Simulation summary

crystal; case; method; remark; hafnium 4f7/2 core-electron binding energy shift (ΔCEBE) from the same level in the substrate [eV]
hydroxylated monoclinic HfO2(-111), with 2.3 terminal OH and 2.3 bridging OH per nm²; "surface Hf atom (bonded to 6 O, and to N of the adsorbate; 1.8 Å below the adsorbate-free surface's top heavy atom; one of 2 alike) beside the adsorbed product of the step O-Hf(NMe2)3* + H2O → O-Hf(NMe2)2(OH)* + HNMe2 (earlier: Hf(NMe2)4 binds at O-H and loses NMe2 as HNMe2), coverage 0.76 per nm²"; PBEsol ΔSCF on r2SCAN+rVV10 geometries; "its lab check passed, but had no case like this; the product may have lower forms; less sure for a transition metal in a compound"; 0.00